Computed values

tetragonal barium iridium oxide (Ba2IrO4) (I4/mmm, No. 139), -1.5% axial strain along [110] at fixed cross-section
functional: DFT-PBEsol
mean density of states in a window of roughly ±0.2 eV centred on EF: 0.494 states/eV per atom
E_strained − E_unstrained: 2.552 meV per atom
applied uniaxial stress (σ > 0 for tension): -3.788 GPa

monoclinic AlInSe2Te (Cm, No. 8)
functional: DFT (LDA)
mean density of states in a window of roughly ±0.2 eV centred on EF: 0.102 states/eV per atom

orthorhombic ordered EuFe2As0.5P1.5 (Amm2, No. 38), with the lattice vectors of Eu2Pd4AsP3
functional: DFT-r2SCAN
remark: doubtful: the cells may be in different spin or electronic states, so their differences needn't come from the stated change
mean density of states in a window of roughly ±0.2 eV centred on EF: 0.767 states/eV per atom
spin polarisation in the vicinity of the Fermi level: 52.10 %

trigonal W3VCN3 (P3m1, No. 156)
functional: vdW-DF2
mean density of states in a window of roughly ±0.2 eV centred on EF: 0.496 states/eV per atom

rhombohedral Mo-Cu compound MoCu2 (R-3m, No. 166)
functional: DFT-r2SCAN
mean density of states in a window of roughly ±0.2 eV centred on EF: 0.613 states/eV per atom
⟨vF⟩: 6.143 10⁵ m/s
directionally averaged bare plasma frequency: 7.532 eV
free-carrier plasma energy in the ab plane: 7.763 eV
intraband plasma energy for polarisation parallel to the c axis: 7.047 eV
⟨ρλ⟩ (orientational average): 6.589 10⁻¹⁶ Ω m²

cubic rhodium antimonide (Rh2Sb) (Fm-3m, No. 225)
functional: AM05
mean density of states in a window of roughly ±0.2 eV centred on EF: 0.418 states/eV per atom
⟨vF⟩: 7.077 10⁵ m/s

C11b PdZr2
functional: DFT-HSE06
mean density of states in a window of roughly ±0.2 eV centred on EF: 0.526 states/eV per atom
⟨vF⟩: 5.610 10⁵ m/s

orthorhombic Nb-W-Mo compound NbWMo2 (Imm2, No. 44)
functional: BEEF-vdW
mean density of states in a window of roughly ±0.2 eV centred on EF: 0.481 states/eV per atom
⟨vF⟩: 7.128 10⁵ m/s

cubic cesium potassium gold fluoride (Cs2KAuF6) (Fm-3m, No. 225)
functional: HSEsol
remark: doubtful: a missing or small moment may come from starting with too little spin, or none
mean density of states in a window of roughly ±0.2 eV centred on EF: 1.021 states/eV per atom

trigonal Pt-Hg compound Pt3Hg2 (P-3m1, No. 164)
functional: DFT-HSE06
mean density of states in a window of roughly ±0.2 eV centred on EF: 0.464 states/eV per atom

rhombohedral Ba-Pt-Au-In compound BaPtAuIn (R3m, No. 160)
functional: LDA (VWN)
mean density of states in a window of roughly ±0.2 eV centred on EF: 0.489 states/eV per atom
⟨vF⟩: 6.302 10⁵ m/s

tetragonal Mg-Mo-Au compound MgMo2Au3 (P4/mmm, No. 123)
functional: r²SCAN+SOC
mean density of states in a window of roughly ±0.2 eV centred on EF: 0.619 states/eV per atom

monoclinic Ba2N2H (C2/c, No. 15)
functional: r²SCAN+D4
mean density of states in a window of roughly ±0.2 eV centred on EF: 0.393 states/eV per atom

cubic Cd-Rh-In compound CdRh2In (Fm-3m, No. 225)
functional: mBEEF
mean density of states in a window of roughly ±0.2 eV centred on EF: 0.348 states/eV per atom
⟨vF⟩: 6.468 10⁵ m/s

trigonal yttrium zirconium nitride (YZr2N3) (P-3m1, No. 164)
functional: DFT (LDA)
mean density of states in a window of roughly ±0.2 eV centred on EF: 0.259 states/eV per atom

tetragonal Ca-Cu-Ga compound CaCuGa6 (P4/mmm, No. 123)
functional: MS1
mean density of states in a window of roughly ±0.2 eV centred on EF: 0.198 states/eV per atom